Relaxed structures from a DFT study of these cases:
- an O vacancy with added 2 H near the interface of amorphous Al2O3 on ZnO(11-20)
- an O vacancy near the interface of amorphous Al2O3 on ZnO(11-20)

They can include metastable forms and reference structures, such as a clean host or a free molecule. Learned potentials proposed many of the starting structures, and made any amorphous part.

A periodic cell (Al50H2O138Zn64, charge +2), relaxed in r2SCAN:
254
Lattice="11.2082 0 0 0 10.4233 0 0 0 24.4161" pbc="T T T"
Zn 7.514 2.728 0.243
O 3.904 7.184 0.506
O 9.672 1.797 0.566
O 7.525 4.656 0.638
Zn 3.797 5.183 0.603
O 7.538 10.085 0.583
Zn 9.533 10.262 0.596
O 3.773 2.113 0.83
Zn 1.852 2.641 0.773
O 1.837 4.634 0.764
O 9.427 7.321 0.838
Zn 1.966 7.944 0.794
Zn 7.598 7.985 0.83
O 1.979 9.847 0.783
Zn 3.722 0.106 0.936
Zn 9.268 5.296 0.977
O 6.714 2.115 2.16
Zn 6.617 5.225 2.216
Zn 4.796 7.825 2.248
Zn 1.017 0.001 2.34
Zn 6.707 0.16 2.3
Zn 10.335 2.553 2.253
O 4.71 4.669 2.262
O 6.649 7.22 2.339
O 4.861 9.816 2.324
O 10.365 9.804 2.332
O 1.025 1.989 2.367
Zn 4.868 2.705 2.388
O 10.389 4.548 2.369
O 1.095 7.202 2.436
Zn 10.457 7.85 2.425
Zn 1.018 5.251 2.483
Zn 7.601 2.64 3.833
O 3.894 1.977 3.932
O 9.46 1.98 3.918
O 7.565 4.611 3.883
Zn 3.86 5.237 3.942
O 3.885 7.213 3.891
Zn 7.6 7.821 3.938
O 7.597 9.807 3.882
Zn 3.89 10.416 3.949
Zn 9.463 0.004 3.953
Zn 2.015 2.579 3.967
O 2.013 4.558 4.004
Zn 9.438 5.185 3.996
O 9.462 7.165 3.981
Zn 2.027 7.852 4.023
O 2.014 9.821 3.969
O 6.699 1.964 5.487
Zn 4.83 2.589 5.549
Zn 10.423 2.571 5.527
O 4.803 4.568 5.548
Zn 6.673 5.191 5.517
Zn 4.816 7.796 5.528
Zn 6.692 10.409 5.519
O 1.084 1.954 5.593
O 10.419 4.547 5.58
Zn 1.077 5.177 5.619
O 1.081 7.156 5.613
O 6.675 7.167 5.553
Zn 10.424 7.786 5.569
O 4.829 9.771 5.553
O 10.416 9.766 5.561
Zn 1.073 10.401 5.583
Zn 7.65 2.551 7.097
O 7.63 4.528 7.121
Zn 7.632 7.774 7.134
O 7.634 9.749 7.136
O 3.907 1.933 7.168
O 9.516 1.922 7.173
Zn 2.037 2.555 7.201
O 2.025 4.531 7.226
Zn 9.499 5.147 7.205
Zn 3.887 5.162 7.18
O 3.892 7.14 7.156
O 9.489 7.128 7.185
Zn 2.029 7.768 7.213
O 2.023 9.746 7.192
Zn 3.89 10.378 7.158
Zn 9.501 10.368 7.191
Zn 6.691 5.133 8.715
Zn 10.473 7.743 8.746
Zn 6.705 10.356 8.749
O 6.745 1.908 8.751
Zn 4.876 2.541 8.755
Zn 10.471 2.517 8.768
O 4.826 4.52 8.816
O 10.444 4.494 8.823
O 1.112 7.098 8.849
O 6.693 7.114 8.769
Zn 4.827 7.756 8.757
O 4.841 9.729 8.773
O 10.442 9.718 8.822
Zn 1.097 10.369 8.8
O 1.139 1.923 8.861
Zn 1.109 5.112 8.856
Zn 7.716 2.517 10.32
O 7.639 4.502 10.32
Zn 7.713 7.73 10.273
O 7.673 9.671 10.348
O 9.58 1.843 10.429
O 3.991 1.911 10.395
Zn 3.907 5.101 10.44
O 3.912 7.083 10.386
O 9.532 7.067 10.362
Zn 2.059 7.738 10.422
O 2.022 9.703 10.4
Zn 3.885 10.351 10.363
Zn 2.12 2.508 10.465
O 2.037 4.5 10.495
Zn 9.527 5.067 10.455
Zn 9.553 10.279 10.475
H 6.509 6.957 11.783
Zn 10.686 2.398 11.938
O 4.898 9.657 11.938
O 6.778 1.815 11.987
Zn 6.778 5.157 11.956
Zn 10.451 7.633 11.976
Zn 4.828 7.675 11.993
Zn 6.766 10.199 12.017
Zn 4.871 2.5 12.05
O 10.509 4.355 12.069
Zn 1.185 10.251 12.12
O 1.327 1.791 12.161
O 4.891 4.531 12.159
Zn 1.164 5.066 12.19
O 1.167 7.129 12.191
O 10.469 9.626 12.193
O 7.954 4.181 13.135
O 9.163 6.508 13.096
O 8.06 9.236 13.184
O 2.616 9.395 13.218
O 3.761 1.592 13.378
O 9.261 1.595 13.386
Al 7.688 2.487 13.365
O 3.706 6.81 13.411
O 2.44 4.215 13.47
Al 4.126 10.287 13.528
Al 9.641 4.817 13.62
Al 2.189 7.747 13.553
Al 3.996 5.058 13.683
Al 9.486 10.189 13.748
Al 2.209 2.383 13.82
Al 8.168 7.662 13.923
O 0.562 2.871 14.356
O 0.125 5.542 14.392
O 5.55 9.925 14.461
O 11.001 0.233 14.584
H 6.031 7.895 14.73
O 6.717 2.027 14.75
Al 10.367 1.991 14.837
O 6.683 7.151 14.755
O 4.912 4.368 15.013
O 1.105 8.136 14.986
O 9.518 3.734 15.103
Al 10.981 7.011 15.244
O 9.393 7.931 15.189
Al 1.315 4.361 15.269
Al 6.771 0.315 15.38
O 8.55 0.032 15.491
O 2.429 0.368 15.597
O 2.536 2.958 15.718
Al 0.968 9.88 15.653
O 2.723 5.563 15.806
Al 6.093 3.241 15.903
O 4.854 7.764 16.341
O 6.979 4.836 16.401
Al 6.099 6.395 16.439
Al 3.672 4.128 16.489
O 10.205 1.852 16.606
Al 3.167 1.465 16.799
Al 10.098 3.606 16.784
O 10.424 6.529 16.839
O 4.672 2.618 16.877
O 0.489 4.328 16.947
Al 9.007 7.544 16.89
Al 3.439 6.788 17.045
Al 9.517 0.237 17.061
O 6.356 10.386 17.051
O 11.159 9.759 17.153
O 7.235 2.548 17.262
O 4.721 5.506 17.481
O 7.374 7.162 17.544
Al 5.014 9.124 17.641
O 3.899 0.042 17.807
O 1.801 6.88 17.813
Al 7.523 4.14 17.911
O 9.063 8.902 17.986
Al 0.348 5.905 18.105
O 9.25 4.366 18.166
Al 6.986 1.14 18.263
O 2.115 1.567 18.343
O 2.958 4.043 18.393
O 3.952 7.902 18.541
O 8.687 0.789 18.599
Al 11.007 9.027 18.835
Al 7.621 8.362 18.925
Al 1.418 3.06 18.999
Al 4.562 4.524 19.004
Al 2.793 0.151 19.167
O 6.319 4.149 19.211
O 10.723 7.262 19.21
Al 2.402 7.74 19.245
O 6.147 9.26 19.18
O 1.583 9.279 19.3
O 10.933 2.421 19.409
O 0.578 4.748 19.488
Al 10.029 3.947 19.797
O 6.278 1.507 19.947
Al 9.705 1.282 20.085
O 10.369 9.967 20.207
O 8.65 2.804 20.27
O 2.149 6.696 20.549
O 8.087 7.7 20.459
Al 5.669 10.33 20.524
Al 6.987 3.133 20.582
O 3.871 10.342 20.649
O 4.102 4.798 20.68
Al 9.76 6.976 20.71
O 1.947 3.071 20.764
Al 2.212 4.886 20.754
O 9.521 5.225 20.931
O 6.82 4.432 21.785
O 11.002 7.67 21.81
O 6.636 9.674 21.844
O 1.359 0.233 22.006
O 10.113 1.213 21.954
Al 10.865 9.975 21.967
Al 1.667 2.038 22.144
Al 5.21 5.118 22.054
O 5.398 6.877 22.115
Al 7.055 7.797 22.119
Al 1.551 7.146 22.208
O 1.768 5.303 22.411
Al 3.096 10.156 22.356
Al 8.641 4.969 22.544
O 2.882 8.321 22.557
O 3.289 1.609 22.713
O 8.485 6.834 22.727
O 8.727 3.293 23.046
Al 10.1 2.311 23.344
O 0.659 2.844 23.417
O 4.553 4.204 23.441
Al 4.541 7.954 23.412
O 10.153 9.277 23.455
O 6.111 1.606 23.592
O 10.244 5.324 23.62
Al 10.199 7.42 23.579
O 4.501 9.84 23.561
Al 6.343 10.19 23.609
Al 4.541 2.428 23.658
Al 0.782 5.084 23.814
O 6.362 8.254 23.801
O 0.826 7.004 23.957

A periodic cell (Al50H2O138Zn64, charge +2), relaxed in r2SCAN:
254
Lattice="11.2082 0 0 0 10.4233 0 0 0 24.4161" pbc="T T T"
Zn 7.522 2.706 0.253
O 3.915 7.173 0.522
O 9.673 1.754 0.577
Zn 3.809 5.175 0.621
O 7.56 10.074 0.6
Zn 9.552 10.219 0.591
O 7.548 4.622 0.674
Zn 1.857 2.63 0.799
O 1.855 4.622 0.755
Zn 1.966 7.92 0.779
Zn 7.636 7.958 0.842
O 1.978 9.824 0.79
Zn 3.72 0.086 0.948
O 3.772 2.092 0.856
O 9.466 7.289 0.857
Zn 9.299 5.263 0.952
O 6.716 2.1 2.179
Zn 10.335 2.533 2.249
Zn 6.631 5.216 2.228
Zn 6.719 0.147 2.304
O 4.724 4.662 2.281
Zn 4.813 7.816 2.251
O 4.87 9.806 2.334
O 10.373 9.783 2.342
Zn 1.022 10.408 2.344
O 1.025 1.972 2.388
Zn 4.876 2.699 2.396
O 10.402 4.528 2.373
O 1.11 7.189 2.441
O 6.668 7.21 2.355
Zn 10.47 7.829 2.449
Zn 1.028 5.238 2.465
Zn 7.609 2.64 3.835
O 3.895 1.975 3.942
O 9.465 1.973 3.925
O 7.579 4.61 3.901
Zn 3.864 5.241 3.942
O 3.894 7.215 3.901
O 7.607 9.801 3.891
Zn 3.894 10.416 3.945
Zn 2.019 2.58 3.971
O 2.018 4.559 4.004
Zn 9.451 5.182 3.985
O 9.476 7.163 4.021
Zn 2.033 7.846 4.028
Zn 7.612 7.818 3.951
O 2.02 9.815 3.978
Zn 9.471 10.421 3.952
O 6.704 1.976 5.495
Zn 4.837 2.601 5.544
Zn 10.427 2.579 5.52
Zn 6.68 5.202 5.52
Zn 4.822 7.807 5.53
Zn 6.695 10.422 5.511
O 1.086 1.962 5.6
O 4.811 4.579 5.55
O 10.427 4.557 5.583
Zn 1.083 5.187 5.61
O 1.087 7.165 5.635
O 6.684 7.177 5.575
Zn 10.429 7.792 5.61
O 4.835 9.78 5.551
O 10.424 9.769 5.569
Zn 1.078 10.41 5.581
Zn 7.658 2.572 7.095
O 7.638 4.548 7.13
Zn 7.644 7.803 7.144
O 7.646 9.772 7.125
Zn 3.885 10.398 7.141
O 9.523 1.938 7.175
O 3.905 1.952 7.162
Zn 2.039 2.577 7.195
O 2.032 4.555 7.228
Zn 3.893 5.188 7.166
Zn 9.499 5.173 7.186
O 3.888 7.164 7.166
Zn 2.022 7.79 7.234
O 2.021 9.764 7.2
Zn 9.512 10.384 7.189
O 9.503 7.152 7.265
Zn 4.88 2.575 8.735
Zn 6.699 5.167 8.717
Zn 4.861 7.785 8.74
O 4.856 9.754 8.742
Zn 6.711 10.395 8.724
O 6.746 1.945 8.751
Zn 10.481 2.559 8.751
O 10.463 4.544 8.807
O 4.837 4.552 8.799
Zn 1.129 5.159 8.847
O 6.732 7.144 8.791
Zn 10.448 7.758 8.844
O 10.441 9.726 8.83
Zn 1.093 10.396 8.801
O 1.137 1.952 8.858
O 1.094 7.143 8.9
Zn 7.694 2.549 10.333
O 7.656 4.545 10.323
Zn 7.688 7.781 10.329
O 7.688 9.713 10.305
Zn 3.907 10.396 10.321
O 9.573 1.941 10.417
O 3.985 1.954 10.372
Zn 2.122 2.577 10.443
Zn 9.556 5.024 10.432
Zn 3.907 5.142 10.408
O 3.955 7.117 10.372
Zn 2.133 7.783 10.42
O 2.05 9.739 10.385
Zn 9.53 10.389 10.434
O 2.027 4.565 10.501
O 9.532 7.083 10.655
H 6.513 7.002 11.749
O 4.899 9.7 11.889
O 6.764 1.785 11.975
Zn 10.659 2.401 11.975
Zn 4.876 2.505 12.03
Zn 6.798 5.06 12
Zn 4.92 7.715 11.965
Zn 10.728 7.933 11.957
Zn 6.774 10.191 12.001
O 1.338 1.883 12.141
O 10.471 4.396 12.09
O 4.899 4.538 12.095
O 10.549 9.835 12.072
Zn 1.286 10.358 12.11
Zn 1.126 5.116 12.201
H 8.96 6.546 12.189
O 1.278 7.181 12.241
O 7.965 4.011 13.115
O 8.69 6.331 13.115
O 8.058 9.252 13.105
O 2.656 9.46 13.219
O 9.304 1.512 13.404
O 3.754 1.634 13.371
Al 7.71 2.341 13.379
O 2.437 4.256 13.435
O 3.815 6.835 13.382
Al 4.171 10.336 13.491
Al 4.015 5.07 13.602
Al 2.336 7.801 13.593
Al 9.589 4.717 13.673
Al 2.203 2.437 13.79
Al 9.634 10.042 13.752
Al 8.285 7.808 14.038
O 0.548 2.901 14.344
O 0.063 5.58 14.327
O 10.015 8.207 14.261
O 5.56 9.945 14.418
O 11.118 0.248 14.58
O 6.765 1.943 14.796
Al 10.401 1.931 14.841
O 4.946 4.282 14.876
O 9.487 3.669 15.123
Al 11.107 7.129 15.134
O 1.362 8.128 15.096
Al 1.274 4.399 15.24
Al 6.812 0.208 15.367
O 7.624 7.248 15.532
O 8.587 10.281 15.457
O 2.453 0.409 15.687
O 2.519 3.021 15.724
O 2.746 5.596 15.711
Al 1.028 9.882 15.701
Al 6.129 3.181 15.911
Al 3.768 4.185 16.268
O 4.981 7.714 16.336
O 6.891 4.794 16.397
O 10.161 1.773 16.6
Al 6.212 6.436 16.576
O 10.318 6.701 16.641
Al 10.06 3.532 16.796
O 0.39 4.416 16.841
Al 3.168 1.524 16.857
O 4.637 2.714 16.918
Al 8.726 7.332 16.937
Al 3.439 6.792 16.989
O 6.362 10.385 17.046
Al 9.462 0.114 17.063
O 11.126 9.701 17.16
O 7.228 2.546 17.301
O 4.616 5.437 17.467
Al 5.028 9.143 17.627
O 1.758 6.856 17.751
O 8.831 8.829 17.836
O 3.941 0.092 17.852
Al 7.47 4.173 17.931
Al 0.256 5.916 18.005
O 7.326 6.817 18.002
O 9.206 4.372 18.123
Al 6.994 1.12 18.279
O 2.145 1.625 18.41
O 3.908 7.917 18.437
O 8.681 0.723 18.613
O 2.809 4.181 18.822
Al 11.076 9.019 18.837
Al 4.53 4.503 19.037
Al 7.593 8.298 19.029
Al 1.347 3.065 19.119
O 10.667 7.275 19.122
Al 2.816 0.166 19.196
O 6.281 4.119 19.229
Al 2.386 7.695 19.186
O 6.121 9.224 19.198
O 1.618 9.266 19.288
O 10.88 2.394 19.374
O 0.402 4.745 19.392
Al 9.982 3.953 19.766
O 6.276 1.479 19.959
Al 9.69 1.258 20.081
O 10.387 9.942 20.186
O 8.63 2.787 20.262
O 2.178 6.656 20.5
Al 5.668 10.309 20.543
Al 6.968 3.117 20.587
O 8.162 7.784 20.578
Al 2.355 4.831 20.694
Al 9.795 6.964 20.675
O 3.872 10.333 20.676
O 4.212 4.76 20.77
O 1.815 3.061 20.866
O 9.468 5.234 20.912
O 6.864 4.405 21.812
O 11.033 7.639 21.774
O 6.626 9.667 21.875
O 1.359 0.191 22.037
O 10.119 1.18 21.954
Al 10.866 9.933 21.96
Al 5.277 5.104 22.127
Al 1.645 1.995 22.21
O 5.445 6.864 22.161
Al 1.592 7.099 22.17
Al 7.092 7.796 22.183
O 1.832 5.277 22.374
Al 3.101 10.127 22.373
Al 8.642 4.947 22.537
O 2.911 8.287 22.544
O 3.285 1.591 22.74
O 8.47 6.788 22.815
O 8.751 3.279 23.07
Al 10.102 2.274 23.358
Al 4.556 7.939 23.427
O 10.154 9.226 23.444
O 0.654 2.811 23.478
O 4.604 4.184 23.502
O 6.112 1.588 23.623
O 10.283 5.304 23.599
Al 10.219 7.366 23.576
O 4.498 9.823 23.584
Al 6.344 10.178 23.638
Al 4.542 2.409 23.685
Al 0.826 5.049 23.77
O 6.369 8.258 23.847
O 0.857 6.975 23.926

A periodic cell (Al50H2O138Zn64, charge +2), relaxed in r2SCAN:
254
Lattice="11.2082 0 0 0 10.4233 0 0 0 24.4161" pbc="T T T"
Zn 7.521 2.707 0.256
O 3.914 7.173 0.517
O 9.663 1.761 0.573
Zn 3.805 5.176 0.622
O 7.552 10.075 0.606
Zn 9.544 10.225 0.589
O 1.851 4.622 0.748
O 7.546 4.622 0.671
Zn 1.857 2.632 0.799
O 9.46 7.291 0.846
Zn 1.966 7.922 0.769
Zn 7.632 7.958 0.834
O 1.979 9.827 0.785
O 3.772 2.094 0.861
Zn 9.297 5.264 0.95
Zn 3.721 0.088 0.957
O 6.717 2.096 2.188
Zn 10.333 2.533 2.248
Zn 6.631 5.211 2.229
Zn 4.812 7.813 2.245
Zn 6.719 0.143 2.318
O 4.723 4.659 2.278
O 6.666 7.207 2.345
O 4.871 9.803 2.339
O 10.371 9.785 2.338
Zn 1.022 10.407 2.341
O 1.023 1.97 2.384
Zn 4.877 2.696 2.402
O 10.402 4.527 2.367
O 1.112 7.188 2.429
Zn 10.474 7.83 2.429
Zn 1.028 5.237 2.461
Zn 7.609 2.63 3.848
O 3.897 1.969 3.947
O 9.467 1.97 3.926
O 7.58 4.599 3.897
Zn 3.865 5.232 3.942
O 3.895 7.208 3.892
Zn 7.616 7.814 3.935
O 7.606 9.799 3.913
Zn 2.019 2.574 3.971
O 2.018 4.553 3.996
Zn 9.452 5.174 3.984
O 9.476 7.155 3.991
Zn 2.038 7.843 4.013
O 2.022 9.812 3.974
Zn 3.898 10.41 3.954
Zn 9.472 10.419 3.951
O 6.708 1.96 5.512
Zn 10.429 2.575 5.525
O 4.814 4.566 5.546
Zn 6.683 5.186 5.519
Zn 4.826 7.795 5.519
Zn 6.702 10.408 5.547
O 1.088 1.953 5.6
Zn 4.84 2.589 5.552
O 10.428 4.55 5.581
Zn 1.084 5.179 5.606
O 1.092 7.158 5.613
O 6.685 7.164 5.551
Zn 10.436 7.785 5.572
O 4.841 9.768 5.559
O 10.422 9.765 5.569
Zn 1.08 10.401 5.58
Zn 7.656 2.552 7.118
O 7.642 4.529 7.126
Zn 7.646 7.786 7.108
O 3.915 1.937 7.173
O 9.523 1.933 7.178
Zn 2.046 2.563 7.197
O 2.034 4.538 7.218
Zn 3.893 5.169 7.165
Zn 9.508 5.157 7.2
O 3.902 7.146 7.15
O 9.501 7.141 7.203
Zn 2.041 7.776 7.208
O 2.032 9.754 7.197
O 7.636 9.758 7.19
Zn 3.9 10.385 7.152
Zn 9.504 10.384 7.184
Zn 6.698 5.14 8.71
O 6.692 7.127 8.748
Zn 4.823 7.776 8.748
O 6.762 1.908 8.789
Zn 4.889 2.546 8.752
Zn 10.479 2.546 8.764
O 4.841 4.523 8.792
O 10.456 4.519 8.822
Zn 1.121 5.131 8.842
Zn 10.507 7.761 8.751
O 4.861 9.746 8.77
O 10.428 9.734 8.824
Zn 1.086 10.386 8.787
Zn 6.727 10.361 8.817
O 1.14 1.937 8.857
O 1.135 7.115 8.855
Zn 7.788 7.741 10.15
Zn 7.723 2.57 10.345
O 7.662 4.55 10.317
Zn 3.833 10.378 10.308
O 3.989 1.931 10.39
O 9.579 1.882 10.426
Zn 3.918 5.12 10.401
O 3.924 7.097 10.372
O 9.58 7.095 10.388
Zn 2.076 7.753 10.438
O 1.989 9.714 10.394
Zn 2.116 2.538 10.456
O 2.046 4.527 10.482
Zn 9.555 5.083 10.464
O 7.68 9.661 10.502
Zn 9.584 10.338 10.473
H 6.483 6.946 11.907
O 4.797 9.65 11.869
O 6.783 1.854 12.008
Zn 10.668 2.399 11.964
Zn 4.871 2.541 12.04
Zn 6.841 5.182 11.984
Zn 10.502 7.59 12.044
Zn 4.888 7.67 11.968
O 1.322 1.81 12.145
O 10.535 4.366 12.068
O 4.927 4.547 12.09
Zn 1.181 10.265 12.125
Zn 6.573 10.328 12.087
Zn 1.176 5.096 12.184
O 1.218 7.159 12.235
H 8.295 8.998 12.153
O 10.465 9.62 12.166
O 9.066 6.435 13.043
O 7.99 4.126 13.107
O 8.058 9.135 13.091
O 2.605 9.439 13.244
O 9.309 1.518 13.402
O 3.748 1.627 13.364
Al 7.754 2.448 13.396
O 2.474 4.231 13.414
O 3.769 6.821 13.388
Al 4.114 10.325 13.483
Al 9.65 4.811 13.623
Al 4.034 5.064 13.589
Al 2.277 7.77 13.589
Al 2.2 2.433 13.766
Al 9.685 10.021 13.865
Al 8.381 7.63 14.064
O 5.671 10.053 14.23
O 0.57 2.919 14.339
O 0.142 5.608 14.37
O 11.162 0.289 14.595
O 9.948 8.288 14.58
O 6.782 2.028 14.793
Al 10.408 1.975 14.825
O 4.947 4.312 14.897
O 9.517 3.712 15.08
O 1.361 8.131 15.126
Al 11.117 7.127 15.222
Al 6.807 0.299 15.346
Al 1.285 4.399 15.264
O 8.563 10.343 15.414
O 7.577 7.204 15.517
O 2.515 0.375 15.699
O 2.528 3.011 15.732
O 2.734 5.591 15.738
Al 1.057 9.888 15.714
Al 6.123 3.219 15.931
Al 3.76 4.195 16.282
O 4.961 7.739 16.326
O 6.892 4.8 16.437
O 10.131 1.8 16.58
Al 6.185 6.436 16.594
O 10.292 6.638 16.694
Al 10.047 3.564 16.773
Al 3.175 1.537 16.866
O 4.639 2.735 16.937
O 0.403 4.394 16.873
Al 8.708 7.338 16.909
Al 9.456 0.135 17.049
Al 3.424 6.806 16.988
O 6.327 10.404 16.995
O 11.133 9.735 17.166
O 7.214 2.536 17.312
O 4.617 5.463 17.475
Al 5.017 9.155 17.626
O 1.744 6.872 17.759
O 8.822 8.85 17.782
O 3.956 0.12 17.884
Al 7.471 4.152 17.955
Al 0.248 5.916 18.032
O 7.308 6.86 17.996
O 9.204 4.368 18.128
Al 6.966 1.103 18.28
O 2.133 1.629 18.402
O 3.906 7.932 18.441
O 8.662 0.719 18.607
O 2.804 4.189 18.805
Al 11.084 9.037 18.838
Al 4.525 4.511 19.037
Al 7.605 8.334 19.009
Al 1.337 3.072 19.105
O 10.667 7.298 19.134
Al 2.813 0.185 19.21
O 6.273 4.126 19.24
Al 2.385 7.71 19.192
O 6.139 9.282 19.173
O 1.621 9.282 19.294
O 10.873 2.399 19.377
O 0.404 4.753 19.419
Al 9.976 3.955 19.77
O 6.264 1.493 19.966
Al 9.678 1.264 20.076
O 10.379 9.952 20.182
O 8.619 2.792 20.259
O 2.177 6.665 20.501
Al 5.66 10.325 20.548
Al 6.958 3.122 20.596
O 8.156 7.81 20.564
Al 2.337 4.836 20.685
Al 9.782 6.978 20.677
O 3.866 10.341 20.688
O 4.197 4.767 20.767
O 1.82 3.058 20.852
O 9.453 5.245 20.904
O 6.854 4.413 21.817
O 11.027 7.648 21.775
O 6.617 9.675 21.873
O 1.351 0.199 22.036
O 10.106 1.184 21.952
Al 10.859 9.94 21.959
Al 5.265 5.111 22.123
Al 1.64 2.004 22.205
O 5.438 6.872 22.153
Al 1.585 7.102 22.17
Al 7.085 7.807 22.172
O 1.817 5.278 22.365
Al 3.092 10.133 22.385
Al 8.634 4.955 22.533
O 2.903 8.292 22.548
O 3.275 1.597 22.749
O 8.467 6.8 22.797
O 8.743 3.285 23.061
Al 10.093 2.28 23.353
Al 4.552 7.943 23.424
O 10.149 9.233 23.444
O 0.645 2.823 23.47
O 4.596 4.188 23.5
O 6.108 1.592 23.624
O 10.274 5.309 23.591
Al 10.216 7.372 23.569
O 4.494 9.826 23.589
Al 6.339 10.182 23.641
Al 4.538 2.414 23.689
Al 0.817 5.044 23.763
O 6.366 8.262 23.84
O 0.851 6.975 23.923
